Computed values

Within RPBE//r²SCAN+rVV10, the removal of one surface atom as SiF2(g) on Si(110):H, one H on each top Si atom, after substituting F for 4.8 H per nm² (simulation cell with a 1.25 nm² cross-section parallel to the surface) (remark: not checked against measurements; an upper bound) is found to have an E_removal (easiest site found, any ligands from the surface) of 3.45 eV.

Within HSE06//r²SCAN+rVV10, the removal of one surface atom as AlF3(g) on rearranged F-containing amorphous Al2O3 after replacement of 3.6 O/nm² with 2 F each (simulation cell with a 1.11 nm² cross-section parallel to the surface) (remark: not checked against measurements; a rebuilt layer, which a real surface needn't reach; an upper bound; one patch of a glass that a learned potential made) is found to have an E_removal (easiest site found, any ligands from the surface) of 2.59 eV.

Within r²SCAN+rVV10, the removal of one surface atom as AlO(g) on Al(110) slab, initially bare, with O surface coverage of 17.8 atoms per square nanometre (simulation cell with a 0.90 nm² cross-section parallel to the surface) (remark: not checked against measurements; a rebuilt layer, which a real surface needn't reach; an upper bound) is found to have an E_removal (easiest site found, any ligands from the surface) of 7.34 eV.

Within rev-vdW-DF2//r²SCAN+rVV10, the removal of one surface atom as MgCl2(g) on clean (100) surface of MgO following HCl adsorption to a coverage of 11.4 molecules/nm² (simulation cell with a 1.41 nm² cross-section parallel to the surface) (remark: not checked against measurements; a rebuilt layer, which a real surface needn't reach; an upper bound) is found to have an E_removal (easiest site found, any ligands from the surface) of 2.60 eV.

The removal of one surface atom as Cu(g) on initially bare Cu(100), after adsorbing 1.0 I per nm² (1.01 nm² cell) was studied in r²SCAN+rVV10 (remark: not checked against measurements; an upper bound), where its E_removal (easiest site found, any ligands from the surface) equals 4.64 eV.

The removal of one surface atom as GeI(g) on Si0.5Ge0.5(100)-(2×1), initially with one H on each dimer atom, in which 1.6 H per nm² have been swapped for I (simulation cell with a 1.23 nm² cross-section parallel to the surface) was studied in rev-vdW-DF2//r²SCAN+rVV10 (remark: not checked against measurements; an upper bound; one random arrangement of the alloy), where its E_removal (easiest site found, any ligands from the surface) equals 4.78 eV.

Within RPBE//r²SCAN+rVV10, the removal of one surface atom as H2O(g) on rearranged form of bare monoclinic HfO2(001), after adsorbing 2.8 HBr per nm² (1.05 nm² cell) (remark: not checked against measurements; an upper bound) is found to have an E_removal (easiest site found, any ligands from the surface) of 1.04 eV.

The removal of one surface atom as NH3(g) on TiN(100) surface carrying 5.6 adsorbed hydrogen atoms per nm², with no adsorbates beforehand (simulation cell with a 0.71 nm² cross-section parallel to the surface) was studied in r²SCAN+rVV10 (remark: not checked against measurements; a rebuilt layer, which a real surface needn't reach; an upper bound), where its E_removal (easiest site found, any ligands from the surface) equals 1.10 eV.

Within HSE06//r²SCAN+rVV10, the removal of one surface atom as SiF4(g) on rearranged F-bearing amorphous SiO2 surface at an adsorbed HF coverage of 5.5 nm⁻² (simulation cell with a 1.45 nm² cross-section parallel to the surface) (remark: not checked against measurements; a rebuilt layer, which a real surface needn't reach; an upper bound; one patch of a glass that a learned potential made) is found to have an E_removal (easiest site found, any ligands from the surface) of 0.46 eV.

The removal of one surface atom as GeF4(g) on initially bare Ge(100), with buckled dimers (p(2×2)), after adsorbing 4.7 HF per nm² (1.28 nm² cell) was studied in HSE06//r²SCAN+rVV10 (remark: not checked against measurements; a rebuilt layer, which a real surface needn't reach; an upper bound), where its E_removal (easiest site found, any ligands from the surface) equals 2.52 eV.

The removal of one surface atom as Ru(g) on Ru(0001) slab, initially bare, with Br surface coverage of 4.0 atoms per square nanometre (simulation cell with a 0.76 nm² cross-section parallel to the surface) was studied in RPBE//r²SCAN+rVV10 (remark: not checked against measurements; an upper bound), where its E_removal (easiest site found, any ligands from the surface) equals 7.16 eV.

The removal of one surface atom as Pt(g) on initially bare Pt(111), after adsorbing 22.5 O per nm² (0.80 nm² cell) was studied in rev-vdW-DF2//r²SCAN+rVV10 (remark: not checked against measurements; a rebuilt layer, which a real surface needn't reach; an upper bound), where its E_removal (easiest site found, any ligands from the surface) equals 5.22 eV.

The removal of one surface atom as C(g) on diamond(100) slab with O surface coverage of 1.0 atoms per square nanometre, built from the bare (2×1) surface with symmetric dimers (simulation cell with a 1.01 nm² cross-section parallel to the surface) was studied in RPBE//r²SCAN+rVV10 (remark: not checked against measurements; an upper bound; its electronic state is in doubt; r2SCAN+rVV10's magnetism here may be an artefact), where its E_removal (easiest site found, any ligands from the surface) equals 6.88 eV.

Within rev-vdW-DF2//r²SCAN+rVV10, the removal of one surface atom as MoO2Cl2(g) on Cl/O/Mo(110) (7.2 Cl nm⁻² adsorbed after ½ ML O in threefold hollows with 2×1 order) (simulation cell with a 1.12 nm² cross-section parallel to the surface) (remark: not checked against measurements; a rebuilt layer, which a real surface needn't reach; an upper bound) is found to have an E_removal (easiest site found, any ligands from the surface) of 2.80 eV.

The removal of one surface atom as In(g) on (110)-oriented InP with a clean surface (simulation cell with a 1.47 nm² cross-section parallel to the surface) was studied in RPBE//r²SCAN+rVV10 (remark: not checked against measurements; an upper bound), where its E_removal (easiest site found, any ligands from the surface) equals 4.17 eV.

Within HSE06//r²SCAN+rVV10, the removal of one surface atom as GaCl3(g) on GaN(0001) with 75% of the surface Ga atoms terminated by OH and 25% by H2O, after adsorption of 3.8 HCl/nm² (simulation cell with a 1.05 nm² cross-section parallel to the surface) (remark: not checked against measurements; a rebuilt layer, which a real surface needn't reach; an upper bound; the polar slab has an unscreened field; the starting surface has a lower form) is found to have an E_removal (easiest site found, any ligands from the surface) of 3.34 eV.